DFT results

Mo on In's site next to a vacancy of In in bixbyite In2O3 (Ia-3) was studied in DFT-HSE06, where its net spin moment (charge 0) equals 0 μB. Within DFT-HSE06, Cd on Ga's site next to Li on Ga's site in wurtzite GaN (P63mc) (remark: the host may rearrange around Cd_Ga–Li_Ga(+1)) is found to have a net spin moment (charge +1) of 2 μB. Within DFT-HSE06, Sr on Hf's site next to a vacancy of O in monoclinic HfO2 (P21/c) is found to have a net spin moment (charge 0) of 0 μB, a net spin moment (charge -1) of 1 μB and a net spin moment (charge -2) of 0 μB. Within DFT-HSE06, the complex formed by a substitutional Mg impurity at the Al site and a substitutional La impurity at the Al site (MgAl–LaAl) in corundum (aluminum(III) oxide) (remark: the host may rearrange around La_Al–Mg_Al(+1); another spin is within 0.1 eV) is found to have a net spin moment (charge +1) of 2 μB.